DFT results

We ran r2SCAN meta-GGA on Ge3 Zr1 [Cmcm] and found that its unscreened Drude plasma energy is 4.14 eV, its smallest principal Drude plasma energy ħω_p is 2.73 eV, its lowest volume plasmon energy Ep is 18.11 eV, its solar-weighted absorptance of an optically thick sample is 38 %, its visible light transmission (VLT) through a 10 nm film is 14 % and its hyperbolic spectral bandwidth Δ(ħω) is 0.00 eV.
We ran r2SCAN shifted to the HSE06 gap on LiBi2TaS6 [R3] and found that its ordinary refractive index at 589 nm is 4.44 and its index of refraction for c-polarized light (589 nm) is 3.86.
When Ir1 La2 O2 P2 Rh1 [P-4m2] is calculated with r2SCAN meta-GGA, the real part of the dielectric function at 633 nm is 9.1 and the ε2 at 633 nm is 4.6.
When O7 S3 Si2 Sm4 [I41/amd] is calculated with r2SCAN meta-GGA, the CBM effective mass is 1.90 m_e.
We ran r2SCAN meta-GGA on In1 Pt2 Rh1 [I-4m2] and found that its mean Bader charge on platinum atoms is -0.45 e, its mean Bader charge on rhodium atoms is -0.09 e and its mean Bader charge on indium atoms is 0.99 e.
We ran r2SCAN+rVV10 on Ir1 Se6 Ta2 [C2/m] and found that its reflectance (λ = 450 nm) is 37 %, its reflectance (λ = 550 nm) is 33 %, its reflectance (λ = 633 nm) is 32 % and its reflectance (λ = 650 nm) is 32 %.
When AgCuScSe3 [Cmcm] is calculated with r2SCAN+rVV10, the mean imaginary part of the interband dielectric function from 800 to 2500 nm is 9.9.
We ran r2SCAN meta-GGA on VRu2Ir6 [C2/m] and found that its magnitude of the Ru quadrupole coupling constant is 21.1 MHz and its highest nuclear quadrupole resonance frequency of ruthenium is 5.63 MHz.